We ran HSE on an As-for-Zn substitution (As$_{\mathrm{Zn}}$) in ordered ZnSe$_{0.25}$S$_{0.75}$ (space group P$\bar{4}$3m) (atomically ordered alloy, each species in equilibrium with its pure elemental phase) (remark: not checked against measurements) and found that its formation energy at the VBM for charge state -1 is 6.31 eV.
We ran r²SCAN on a Na interstitial (Na$_{\mathrm{i}}$) in C1 Hf1 (space group Fm$\bar{3}$m) (remark: not checked against measurements) and found that its solution energy of Na relative to bulk Na is 8.69 eV.
When a B–B defect pair (B$_{\mathrm{Si}}$–B$_{\mathrm{Si}}$) in N2 O1 Si2 (space group Cmc2$_{1}$) (charge -1, spin 1/2, about C1 symmetry, nucleus: O with 1 B at 1.47 Å and 1 Si at 1.61 Å, 2.51 Å from the atom with the most spin) is calculated with HSE, the isotropic ¹⁷O hyperfine constant A$_{iso}$ is -5.16 MHz, the uniaxial hyperfine constant b of the oxygen-17 nucleus (A∥ = a + 2b) is -4.74 MHz, the quadrupolar coupling constant χ of oxygen-17 is -6.80 MHz, the electric field gradient asymmetry parameter is 0.05, the net spin within the atom's Voronoi cell is 0.025 electrons and the PAW-sphere s spin population of the atom is 0.001 electrons.
When an O atom (bonded to 1 Ga and 2 Zn at 1.83 to 1.97 Å) (the higher in coupling of 2 such) in amorphous In-Ga-Zn oxide (In:Ga:Zn = 1:3:6) (defect-free, quenched sample 8) is calculated with LAK on r2SCAN geometries (remark: such values missed their lab check; a learned potential made the glass), the nuclear quadrupole coupling constant C_Q of ¹⁷O is 3.87 MHz.
When Sb on Si's site next to interstitial Si in diamond cubic Si (space group Fd-3m) (net spin 1 μB at charge 0 and 0 μB at charge -1) is calculated with DD-r2SCAN (remark: it has rearranged away from the named sites), the mass-weighted structural difference ΔQ = (Σ m$_{i}$ ΔR_i²)^½ between charge states 0 and -1 is 1.01 amu^½ Å and the maximum atomic displacement between charge states 0 and -1 is 0.07 Å.
We ran CCSD(T) with measured sublimation enthalpies on the reaction 3 WO2Cl2(g) + 4 CO(g) → W(s) + 2 WOCl3(g) + 4 CO2(g) and found that its enthalpy of reaction at 298 K is 0.13 eV.
We ran HSE on Na on Ga's site in zinc-blende GaAs (space group F-43m) (charge -1, spin 1/2, about C3v symmetry, nucleus: As with 3 Ga at 2.44 Å and 1 Na at 2.68 Å, with the most spin) (remark: the isotropic part lacks core polarization; in a test radical the isotropic part was over 25% off the all-electron value) and found that its A$_{iso}$(⁷⁵As) is 72.5 MHz and its axial component T of the As-75 hyperfine tensor (A∥ = a$_{iso}$ + 2T) is 197 MHz.
When the band of the Zn-O stretch of OH bonded to Mo and Zn (one mode per cell) at the reacting site after the step O-H* + MoO2Cl2 → O-MoO2Cl* + HCl on ZnO(0001) (wurtzite, hydroxylated, bridging OH 5.6/nm²) (A$_{cell}$ = 1.1 nm²) is calculated with r2SCAN+rVV10 (remark: such values missed their lab check in r2SCAN+rVV10; the slab has an unscreened polarization field; the product may have lower forms), the harmonic vibrational frequency is 354 1/cm and the ω$_{harm}$ (D in place of H) is 343 1/cm.
We ran rev-vdW-DF2//r2SCAN+rVV10 on the reaction Al* + 3 F* + iPrOH(g) → Al vacancy + AlF2(OiPr)(g) + HF(g) at a top Al atom (originally bonded to 3 F and 3 O) on fluorinated alpha-Al$_{2}$O$_{3}$(0001), 10.2 F/nm² (reconstructed surface, 1.37 nm² cell) (remark: r2SCAN+rVV10 missed its lab check on which materials etch; the surface has many rebuilt forms, and lower ones may exist) and found that its total reaction energy per atom removed is 4.53 eV.
When a free-standing (001) film of 6 cation layers cut from tetragonal (P42/nmc) ZrO2 (indexed on a 3.6 × 3.6 × 5.2 Å cell, in-plane lattice relaxed, with areas as cut, bare) is calculated with r2SCAN+rVV10 (remark: this method missed its lab check; the film left that phase as it relaxed, and what it became depends on the search), the cation interlayer relaxation Δd_1,2 vs. bulk (counted from the surface inward, top and bottom averaged) is -6.1 %, the cation interlayer relaxation Δd_2,3 vs. bulk (counted from the surface inward, top and bottom averaged) is 10.0 % and the cation interlayer relaxation Δd_3,4 vs. bulk (counted from the surface inward, top and bottom averaged) is -6.7 %.
When the band of the Hf-Cl stretch of Cl bonded to Hf (2 modes per cell) at the reacting site after the step O-HfCl3* + MeNH2 → O-HfCl2(NHMe)* + HCl (earlier: HfCl4 binds at O-H and loses Cl as HCl) on hydroxylated α-cristobalite SiO$_{2}$(101) (single silanols, 4.9 OH/nm²) (A$_{cell}$ = 1.6 nm²) is calculated with r2SCAN+rVV10 (remark: not checked against measurements; the product may have lower forms; less sure, as it couples to atoms that were held), the surface-normal component of the infrared intensity per cell is 30 km/mol.
When cleavage of the HfCl$_{4}$–C$_{2}$H$_{4}$ bond in gas-phase HfCl$_{4}$(C$_{2}$H$_{4}$) is calculated with CCSD(T)//ωB97X-D3(BJ) (remark: not checked against measurements), the bond cleavage energy at 0 K is 0.17 eV.